Simulation summary

In5GaNAs5 in P3m1 by GGA-PBEsol -> energy of formation 0.01 eV/atom
A-site-ordered perovskite CaMn₃V₄O₁₂ by GGA-PBE -> energy of formation -2.21 eV/atom
WMo3Se8 in Imm2 by r²SCAN+rVV10 (remark: doubtful: it includes the strain energy of another functional's geometry) -> energy of formation -0.71 eV/atom
hafnium boride (Hf₃B₂) in P6₃/mmc, #194 by GGA-PBE -> energy of formation -0.30 eV/atom
copper monoxide in P6₃mc, #186 by WC (remark: doubtful: it includes the strain energy of another functional's geometry) -> energy of formation -0.43 eV/atom; vs experimental value: CuO (tenorite, C2/c): formation enthalpy = -157.3 kJ/mol (298 K)
BaSrHfZrO₆ in Pmmm, #47 by GGA-PBE -> energy of formation -3.34 eV/atom
scandium platinum antimonide (Sc₅PtSb₃) in P6₃/mcm, #193 by LAK (remark: doubtful: it includes the strain energy of another functional's geometry) -> energy of formation -0.90 eV/atom
tantalum molybdenum sulfide (TaMo₃S₈) in P-6m2, #187 by revTPSS (remark: doubtful: it includes the strain energy of another functional's geometry) -> energy of formation -0.92 eV/atom
β-trigermanium tetranitride, started as P63 by PBE+D3(BJ) -> energy of formation -0.11 eV/atom; vs experimental value: Ge3N4 (phase not stated): formation enthalpy = -15.1 kcal/mol (298 K)
platinum mercury sulfide (Pt₂HgS₃) in P-3m1, #164 by MACE-MPA-0 (machine-learned potential) -> energy of formation -0.35 eV/atom
strontium titanium hafnium oxide (Sr₃Ti₂HfO₉) in P4/mmm, #123 by LDA -> energy of formation -3.83 eV/atom
BaAg₂PAs in I4mm, #107 by SevenNet-0 (machine-learned potential) -> energy of formation -0.53 eV/atom
ScGe2SbTe5 in P3m1 by GGA-PBE (remark: doubtful: it includes the strain energy of another functional's geometry) -> energy of formation -0.40 eV/atom
W₄HfCN₄ in R3m, #160 by GGA-PBE (remark: doubtful: it includes the strain energy of another functional's geometry) -> energy of formation -0.12 eV/atom
SbAsF₆ in Pm, #6 by r²SCAN+D3(BJ) (remark: doubtful: it includes the strain energy of another functional's geometry) -> energy of formation -2.38 eV/atom
lithium chloride in I4/mmm, #139 by r²SCAN+D3(BJ) -> energy of formation -2.07 eV/atom; vs experimental value: LiCl (phase not stated): formation enthalpy = -409 kJ/mol (standard enthalpy)
zirconium titanium silicide (ZrTiSi₂) in Pmm2, #25 by revPBE (remark: doubtful: it includes the strain energy of another functional's geometry) -> energy of formation -0.51 eV/atom
Ti3TaNi2Al6 in P2/m by PET-OMat-S (machine-learned potential) -> energy of formation -0.43 eV/atom
Cs2BiPb3 in R-3m by GGA-PBE (remark: doubtful: it includes the strain energy of another functional's geometry) -> energy of formation -0.20 eV/atom
MnCd4S5 in P3m1 by GGA-PBE -> energy of formation -0.62 eV/atom
PdNi₃SiGe₃ in Pm, #6 by GGA-PBE (remark: doubtful: it includes the strain energy of another functional's geometry) -> energy of formation -0.31 eV/atom
niobium tungsten molybdenum selenide (NbW₂MoSe₈) in Pmm2, #25 by optB86b-vdW (remark: doubtful: it includes the strain energy of another functional's geometry) -> energy of formation -0.65 eV/atom
CsGeI₂Br in P4/mmm, #123 by SCAN -> energy of formation -1.14 eV/atom
Hf₃Si₃N₈ in R-3m, #166 by GGA-PBE (remark: doubtful) -> energy of formation -1.02 eV/atom
GeTiO₃ in Pm-3m, #221 by GGA-PBEsol -> energy of formation -2.10 eV/atom
Pb5S2Se3 in R-3m by PET-OMat-S (machine-learned potential) -> energy of formation -0.56 eV/atom
GaBP2 in R3m by LDA -> energy of formation -0.14 eV/atom
hafnium germanate in Cmmm, #65 by GGA-PBE -> energy of formation -2.45 eV/atom
TiNbAlC in P63mc by GGA-PBEsol (remark: doubtful: it includes the strain energy of another functional's geometry) -> energy of formation -0.70 eV/atom
InSi₂N in P6₃/mmc, #194 by GGA-PBE -> energy of formation 0.48 eV/atom
K₂CdF₂Cl₂ in P4/mmm, #123 by r²SCAN+D3(BJ) -> energy of formation -2.35 eV/atom
VTiCN in P4/mmm by PET-OMat-S (machine-learned potential) -> energy of formation -1.01 eV/atom